revPBE predicts that CaSe3TeY2 (Pm, no. 6) (remark: doubtful: it includes the strain energy of another functional's geometry) has an energy of mixing from CaY2Te4 and CaY2Se4 in the P2/m structure of 6.689 meV/atom.